Formula	Symmetry	Theory	Result
β-CoGa	-	r²SCAN	crystal density 9.17 g cm⁻³; ΔE vs. competing phases -13 meV/atom; atomization energy per atom 3.97 eV atom⁻¹; DOS(EF) 0.31 per eV per atom
KPdH2	Cmcm	r2SCAN+rVV10	plasma frequency maximized over polarization directions 4.73 eV; plasma frequency anisotropy (ωp,max − ωp,min) 4.02 eV